First-principles data

* PbPt₂I₆ (P2₁/c): a learned potential, which relaxed it where DFT didn't volume from machine-learning force field relaxation without DFT refinement 34.46 Å³ per atom, formation energy after relaxation with a machine-learned potential only -0.202 eV per atom, MLIP hull distance at the MLIP-optimized geometry 96 meV/atom
* CsV₃Sn₃Sb₂ (P3m1): the learned potential PET-OMATPES, at its own relaxed structure and not DFT's volume from machine-learning force field relaxation without DFT refinement 28.42 Å³ per atom, formation energy after relaxation with a machine-learned potential only -0.217 eV per atom, MLIP hull distance at the MLIP-optimized geometry 50 meV/atom
* Li2VPO4F2 (Pc): a learned potential, which relaxed it where DFT didn't volume from machine-learning force field relaxation without DFT refinement 10.33 Å³ per atom, formation energy after relaxation with a machine-learned potential only -2.824 eV per atom, MLIP hull distance at the MLIP-optimized geometry 38 meV/atom
* K₇TbAs₂ (R-3m): a learned potential, which relaxed it where DFT didn't volume from machine-learning force field relaxation without DFT refinement 52.71 Å³ per atom, formation energy after relaxation with a machine-learned potential only -0.319 eV per atom, MLIP hull distance at the MLIP-optimized geometry 189 meV/atom
* Ru₃Sn₂S₂ (R-3m): the learned potential PET-MAD, at its own relaxed structure and not DFT's volume from machine-learning force field relaxation without DFT refinement 17.78 Å³ per atom, formation energy after relaxation with a machine-learned potential only -0.346 eV per atom, MLIP hull distance at the MLIP-optimized geometry 21 meV/atom
* Li₂CdO₂ (Fdd2): a learned potential, which relaxed it where DFT didn't volume from machine-learning force field relaxation without DFT refinement 10.68 Å³ per atom, formation energy after relaxation with a machine-learned potential only -1.705 eV per atom, MLIP hull distance at the MLIP-optimized geometry 73 meV/atom
* Hf₂Ti₆Ni₉Si₂ (P-6m2): the learned potential PET-OMATPES, at its own relaxed structure and not DFT's volume from machine-learning force field relaxation without DFT refinement 13.23 Å³ per atom, formation energy after relaxation with a machine-learned potential only -0.527 eV per atom, MLIP hull distance at the MLIP-optimized geometry 49 meV/atom
* Mg₉Pt (R-3): a learned potential, which relaxed it where DFT didn't volume from machine-learning force field relaxation without DFT refinement 20.84 Å³ per atom, formation energy after relaxation with a machine-learned potential only -0.175 eV per atom, MLIP hull distance at the MLIP-optimized geometry 48 meV/atom
* CuCrPO₅ (C2/c): a learned potential, which relaxed it where DFT didn't volume from machine-learning force field relaxation without DFT refinement 10.65 Å³ per atom, formation energy after relaxation with a machine-learned potential only -2.069 eV per atom, MLIP hull distance at the MLIP-optimized geometry 11 meV/atom
* YNiH₃ (Pm-3m): a learned potential, which relaxed it where DFT didn't volume from machine-learning force field relaxation without DFT refinement 8.50 Å³ per atom, formation energy after relaxation with a machine-learned potential only -0.475 eV per atom, MLIP hull distance at the MLIP-optimized geometry 73 meV/atom
* Cu₂Hg₃S₂Cl₆ (P-1): a learned potential, which relaxed it where DFT didn't volume from machine-learning force field relaxation without DFT refinement 25.21 Å³ per atom, formation energy after relaxation with a machine-learned potential only -0.568 eV per atom, MLIP hull distance at the MLIP-optimized geometry 62 meV/atom
* K₃Te₇ (Cmmm): the learned potential PET-MAD, at its own relaxed structure and not DFT's volume from machine-learning force field relaxation without DFT refinement 39.65 Å³ per atom, formation energy after relaxation with a machine-learned potential only -0.656 eV per atom, MLIP hull distance at the MLIP-optimized geometry 39 meV/atom
* CsSmZrSe₄ (C2/m): the learned potential PET-OMat, at its own relaxed structure and not DFT's volume from machine-learning force field relaxation without DFT refinement 31.57 Å³ per atom, formation energy after relaxation with a machine-learned potential only -1.485 eV per atom, MLIP hull distance at the MLIP-optimized geometry 101 meV/atom
* CrSbO3 (Pnma): a learned potential, which relaxed it where DFT didn't volume from machine-learning force field relaxation without DFT refinement 11.19 Å³ per atom, formation energy after relaxation with a machine-learned potential only -1.736 eV per atom, MLIP hull distance at the MLIP-optimized geometry 167 meV/atom
* Hf₃Pt₄Ge₂ (P-62m): the learned potential PET-MAD, at its own relaxed structure and not DFT's volume from machine-learning force field relaxation without DFT refinement 17.24 Å³ per atom, formation energy after relaxation with a machine-learned potential only -0.963 eV per atom, MLIP hull distance at the MLIP-optimized geometry 135 meV/atom
* BeNb2O4 (R3m): the learned potential PET-MAD, at its own relaxed structure and not DFT's volume from machine-learning force field relaxation without DFT refinement 10.47 Å³ per atom, formation energy after relaxation with a machine-learned potential only -2.627 eV per atom, MLIP hull distance at the MLIP-optimized geometry 53 meV/atom
* Ba₂MnPtO₆ (Fm-3m): the learned potential PET-OMATPES, at its own relaxed structure and not DFT's volume from machine-learning force field relaxation without DFT refinement 12.64 Å³ per atom, formation energy after relaxation with a machine-learned potential only -2.067 eV per atom, MLIP hull distance at the MLIP-optimized geometry 99 meV/atom
* Li₄PbO₄ (P-43m): a learned potential, which relaxed it where DFT didn't volume from machine-learning force field relaxation without DFT refinement 10.47 Å³ per atom, formation energy after relaxation with a machine-learned potential only -1.761 eV per atom, MLIP hull distance at the MLIP-optimized geometry 47 meV/atom
* Ag₅Mn₄O₁₀ (P1): a learned potential, which relaxed it where DFT didn't volume from machine-learning force field relaxation without DFT refinement 11.48 Å³ per atom, formation energy after relaxation with a machine-learned potential only -1.056 eV per atom, MLIP hull distance at the MLIP-optimized geometry 127 meV/atom
* NaPd₄B₄ (I4/m): the learned potential PET-MAD, at its own relaxed structure and not DFT's volume from machine-learning force field relaxation without DFT refinement 12.86 Å³ per atom, formation energy after relaxation with a machine-learned potential only -0.057 eV per atom, MLIP hull distance at the MLIP-optimized geometry 194 meV/atom
* GdAlI6 (C2/m): the learned potential PET-OMATPES, at its own relaxed structure and not DFT's volume from machine-learning force field relaxation without DFT refinement 56.20 Å³ per atom, formation energy after relaxation with a machine-learned potential only -1.137 eV per atom, MLIP hull distance at the MLIP-optimized geometry 78 meV/atom
* Cs6PdSbBr (P-6): the learned potential PET-MAD, at its own relaxed structure and not DFT's volume from machine-learning force field relaxation without DFT refinement 49.26 Å³ per atom, formation energy after relaxation with a machine-learned potential only -0.648 eV per atom, MLIP hull distance at the MLIP-optimized geometry 53 meV/atom
* Ti2Te2Se (R-3m): the learned potential PET-MAD, at its own relaxed structure and not DFT's volume from machine-learning force field relaxation without DFT refinement 24.08 Å³ per atom, formation energy after relaxation with a machine-learned potential only -0.977 eV per atom, MLIP hull distance at the MLIP-optimized geometry 63 meV/atom
* NaNi₂BeAs (P4/nmm): the learned potential PET-OMATPES, at its own relaxed structure and not DFT's volume from machine-learning force field relaxation without DFT refinement 13.73 Å³ per atom, formation energy after relaxation with a machine-learned potential only -0.406 eV per atom, MLIP hull distance at the MLIP-optimized geometry 45 meV/atom
* TlTcPO5 (C2/c): a learned potential, which relaxed it where DFT didn't volume from machine-learning force field relaxation without DFT refinement 12.79 Å³ per atom, formation energy after relaxation with a machine-learned potential only -1.733 eV per atom, MLIP hull distance at the MLIP-optimized geometry 123 meV/atom
* Pb₆P₂S₁₁ (P-3): a learned potential, which relaxed it where DFT didn't volume from machine-learning force field relaxation without DFT refinement 27.70 Å³ per atom, formation energy after relaxation with a machine-learned potential only -0.331 eV per atom, MLIP hull distance at the MLIP-optimized geometry 144 meV/atom
* NaLiP2O6 (C222): a learned potential, which relaxed it where DFT didn't volume from machine-learning force field relaxation without DFT refinement 12.71 Å³ per atom, formation energy after relaxation with a machine-learned potential only -2.476 eV per atom, MLIP hull distance at the MLIP-optimized geometry 84 meV/atom
* Na₂NiO₃ (P-1): the learned potential PET-OMATPES, at its own relaxed structure and not DFT's volume from machine-learning force field relaxation without DFT refinement 11.62 Å³ per atom, formation energy after relaxation with a machine-learned potential only -1.277 eV per atom, MLIP hull distance at the MLIP-optimized geometry 110 meV/atom
* Tl₂PtS₂ (Immm): a learned potential, which relaxed it where DFT didn't volume from machine-learning force field relaxation without DFT refinement 23.16 Å³ per atom, formation energy after relaxation with a machine-learned potential only -0.353 eV per atom, MLIP hull distance at the MLIP-optimized geometry 19 meV/atom
* CuHgO₂ (I4₁/a): a learned potential, which relaxed it where DFT didn't volume from machine-learning force field relaxation without DFT refinement 12.45 Å³ per atom, formation energy after relaxation with a machine-learned potential only -0.573 eV per atom, MLIP hull distance at the MLIP-optimized geometry 35 meV/atom
* CuRhTeSe₃ (P2₁): the learned potential PET-MAD, at its own relaxed structure and not DFT's volume from machine-learning force field relaxation without DFT refinement 20.21 Å³ per atom, formation energy after relaxation with a machine-learned potential only -0.306 eV per atom, MLIP hull distance at the MLIP-optimized geometry 37 meV/atom
* CrB₂O₅F₂ (Cm): a learned potential, which relaxed it where DFT didn't volume from machine-learning force field relaxation without DFT refinement 10.69 Å³ per atom, formation energy after relaxation with a machine-learned potential only -2.169 eV per atom, MLIP hull distance at the MLIP-optimized geometry 139 meV/atom